Calculated properties

Q: What does DFT-PBEsol give for the (010) surface of GeSi2N4 in P21/m (5.9 Å film)?
A: The average distance from each atom to its closest neighbor is 1.692 Å, the film thickness t from the outermost nuclear positions is 4.954 Å and the separation of the closest pair of atoms is 1.614 Å.

Task: estimate the DFT-HSE06 result for the (001) surface of diamond-cubic Ge in Fd-3m (17.3 Å film, hydrogen-capped).
Answer: ionisation energy 4.9 eV

Task: estimate the DFT-PBE result for a (100)-oriented surface of ordered Ga₀.₆Al₀.₄P₀.₂Sb₀.₈ in Imm2 (6.4 Å film).
Answer: workfunction 4.6 eV

Q: What does DFT-r2SCAN give for a neutral Cu interstitial in cooperite (PtS) (under -1% of biaxial strain in the (001) plane, 32-atom cell)?
A: The theoretical maximum gap around the Fermi energy is 0.455 eV and the theoretical ε(lowest unoccupied) − ε(highest occupied) is 0.000 eV.
In the lab, undoped PtS (P42/mmc) shows an optical gap of 0.8 eV (300 K, direct).